Computed values

1. bis(bis(trimethylsilyl)amido)germanium adsorbed on bare Cu(111), coverage 0.67 per nm², intact: r2SCAN+rVV10 min. d(Ge–Cu), adsorbate Ge to surface Cu 2.43 angstrom, largest change in Ge–N bond distance upon adsorption 0.024 angstrom, largest change in Si–C bond distance upon adsorption 0.016 angstrom, largest change in Si–N bond distance upon adsorption 0.012 angstrom